Computed values

Formula & Symmetry & Functional & Electric field gradient asymmetry η at the ruthenium nucleus & Platinum electric field gradient (Vzz) [×10²¹ V/m²] & Electric field gradient asymmetry η at the platinum nucleus \\
\hline
PtRuNi₃ & No. 2 & r²SCAN & 0.47 & -3.15 & 0.62 \\